First-principles data

## I4/mmm BaO2(110) on top of P-6m2 GaSe(0001), lattice match 2
r2SCAN+rVV10 results
work per unit area to separate the interface into two free surfaces: 0.318 J m-2
shortest nearest-neighbor distance across the interface: 3.48 Å
interfacial dipole: -0.555 eV

## R-3m Sr2NI(0001) on top of Fm-3m Be2C(111)
r2SCAN+rVV10 results
work per unit area to separate the interface into two free surfaces: 0.212 J m-2
shortest nearest-neighbor distance across the interface: 3.01 Å
interfacial dipole: 0.138 eV

## P6/mmm ThNi2(0001) on top of Cmcm NiB(010), lattice match 3
r2SCAN+rVV10 results
work per unit area to separate the interface into two free surfaces: 3.99 J m-2
shortest nearest-neighbor distance across the interface: 1.99 Å
ΔΦ (ThNi2 relative to NiB): -0.378 eV

## I4/mmm NbGa3(001) on Fm-3m Be2C(111)
r2SCAN+rVV10 results
remark: this method failed a lab check: work of separation
work per unit area to separate the interface into two free surfaces: 1.63 J m-2

## Im-3m Nb(110) on top of P4/mcc NbTe4(100)
r2SCAN+rVV10 results
work per unit area to separate the interface into two free surfaces: 1.99 J m-2
shortest nearest-neighbor distance across the interface: 2.65 Å
ΔΦ (Nb relative to NbTe4): -0.137 eV

## Fm-3m Au(110) on top of R-3m KLaO2(0001), lattice match 4
r2SCAN+rVV10 results
remark: this method failed a lab check: work of separation
work per unit area to separate the interface into two free surfaces: 0.446 J m-2

## F-43m LiAlSi(110) on top of Pa-3 MgTe2(110)
r2SCAN+rVV10 results
work per unit area to separate the interface into two free surfaces: 1.02 J m-2
shortest nearest-neighbor distance across the interface: 2.62 Å
interfacial dipole: -0.169 eV

## F-43m BAs(110) on Pbcn BiVO4(010)
r2SCAN+rVV10 results
work per unit area to separate the interface into two free surfaces: 0.981 J m-2
shortest nearest-neighbor distance across the interface: 1.43 Å
interfacial dipole: 0.272 eV

## R3m InSe(0001) on top of P63mc InN(0001)A
r2SCAN+rVV10 results
work per unit area to separate the interface into two free surfaces: 0.799 J m-2
shortest nearest-neighbor distance across the interface: 1.95 Å
interfacial dipole: 0.839 eV

## Pnma YF3(101) on top of R-3m RbErO2(10-14)
r2SCAN+rVV10 results
work per unit area to separate the interface into two free surfaces: 0.849 J m-2
shortest nearest-neighbor distance across the interface: 2.10 Å
interfacial dipole: 2.03 eV

## Fm-3m BaTe(100) on top of Pm-3m RbCaF3(100)
r2SCAN+rVV10 results
work per unit area to separate the interface into two free surfaces: 0.471 J m-2
shortest nearest-neighbor distance across the interface: 2.82 Å
interfacial dipole: 1.38 eV

## Pnma LaLuO3(001) on top of Pnma LaYO3(001), lattice match 3
r2SCAN+rVV10 results
work per unit area to separate the interface into two free surfaces: 2.97 J m-2
shortest nearest-neighbor distance across the interface: 2.17 Å

## P63/mmc TiSe(10-10) on top of Cmcm KCuO2(010)
r2SCAN+rVV10 results
remark: this method failed a lab check: work of separation
work per unit area to separate the interface into two free surfaces: 0.155 J m-2

## C2/m HgCdO2(11-1) on P63/mmc BN(0001)
r2SCAN+rVV10 results
work per unit area to separate the interface into two free surfaces: 0.417 J m-2
shortest nearest-neighbor distance across the interface: 1.63 Å
interfacial dipole: -0.307 eV

## Pm-3m Ni3Ge(100) on top of Pm-3m CsPbF3(100), lattice match 2
r2SCAN+rVV10 results
remark: this method failed a lab check: work of separation
work per unit area to separate the interface into two free surfaces: 0.712 J m-2

## P43212 ZnP2(001) on C2/c NdB3O6(10-1)
r2SCAN+rVV10 results
work per unit area to separate the interface into two free surfaces: 0.420 J m-2
shortest nearest-neighbor distance across the interface: 2.15 Å
interfacial dipole: 0.741 eV

## P63/mmc C(0001) on P-1 CaGe2O5(10-1)
r2SCAN+rVV10 results
remark: this method failed a lab check: work of separation
work per unit area to separate the interface into two free surfaces: 0.359 J m-2

## Fm-3m TaC(100) on top of P4/mmm TiAl(110), lattice match 2
r2SCAN+rVV10 results
work per unit area to separate the interface into two free surfaces: 2.51 J m-2
shortest nearest-neighbor distance across the interface: 2.11 Å
ΔΦ (TaC relative to TiAl): -0.581 eV

## P21/m HfSe3(101) on top of P-3m1 La2O3(01-11)
r2SCAN+rVV10 results
work per unit area to separate the interface into two free surfaces: 0.778 J m-2
shortest nearest-neighbor distance across the interface: 1.94 Å
interfacial dipole: 1.53 eV

## Im-3m Li(100) on top of Pm-3n V3Si(100)
r2SCAN+rVV10 results
work per unit area to separate the interface into two free surfaces: 2.06 J m-2
shortest nearest-neighbor distance across the interface: 2.51 Å
ΔΦ (Li relative to V3Si): -1.36 eV

## I41/amd HfSiO4(100) on top of P42/mnm MgF2(110)
r2SCAN+rVV10 results
work per unit area to separate the interface into two free surfaces: 0.818 J m-2
shortest nearest-neighbor distance across the interface: 2.12 Å
interfacial dipole: -0.731 eV

## P4/nmm NdOCl(001) on P-43n Ag3PO4(100)
r2SCAN+rVV10 results
work per unit area to separate the interface into two free surfaces: 1.08 J m-2
shortest nearest-neighbor distance across the interface: 2.46 Å
interfacial dipole: 0.506 eV

## P21/c LaTaO4(100) on top of F-43m AlP(110)
r2SCAN+rVV10 results
work per unit area to separate the interface into two free surfaces: 1.53 J m-2
shortest nearest-neighbor distance across the interface: 1.83 Å
interfacial dipole: -2.70 eV

## P6/mmm MgB2(0001) on top of C2/c ZrMo2O8(001), lattice match 2
r2SCAN+rVV10 results
remark: this method failed a lab check: work of separation
work per unit area to separate the interface into two free surfaces: 2.77 J m-2